First-principles data

According to r2SCAN, Sr2Zn5Ge3 (Ibam) has a mean Bader charge on strontium atoms of 1.38 e, a mean Bader charge on zinc atoms of -0.04 e and a mean Bader charge on germanium atoms of -0.85 e.
According to r2SCAN, NaSb(CO3)(SO4) (P21) has a mean Bader basin volume V_Bader of Na of 9.3 Å3, a mean Bader basin volume V_Bader of Sb of 19.6 Å3, a mean Bader basin volume V_Bader of C of 3.5 Å3, a mean Bader basin volume V_Bader of S of 3.6 Å3 and a mean Bader basin volume V_Bader of O of 17.0 Å3.
According to r2SCAN+rVV10, C14H18Cl2N2O2Pd (P21/c) has an electron mass parallel to the b-axis of 2.1 m_e and an electron mass parallel to the a-axis of 9.7 m_e.
At the r2SCAN+rVV10 level, CsLiMgPo2 (I-4m2) shows a V/N of 35 Å³/atom.